Computed values

| formula | symmetry | system | method | calculated gap between filled and empty levels [eV] |
|---|---|---|---|---|
| SrCa$_{2}$MgPb$_{2}$ | No. 31 | - | HSEsol | 0.062 |
| KFeSe$_{2}$ | No. 15 | Cd on the Fe site, 1 in 8 | DFT (PBEsol) | 0.000 |
| Cu2ZnSnS4 | I-42m | - | DFT (PBE) | 0.000 |
| InGa$_{3}$AlSb$_{5}$ | No. 8 | - | revTPSS | 0.015 |